Calculated properties

When a 2D form of Sc2SeTe2 is calculated with HSEsol, the calculated direct band gap is 1.623 eV.
We ran PBEsol on InGaAlN3 [P3m1] (under biaxial strain of +0.75% in the (0001) plane) and found that its CBM effective mass is 0.14 m_e.